Q: What does HSEsol give for Eu2PdPtGe6 (space group Amm2)?
A: The mean atomic volume is 19.6 Å³ per atom.